[DFT (PBE)] Th3BaCN3 (space group Pm-3m): net magnetic moment μ = 0.00 Bohr magnetons per atom
[r2SCAN meta-GGA] BaB2O4 (space group Pbcn): net magnetic moment μ = 0.00 Bohr magnetons per atom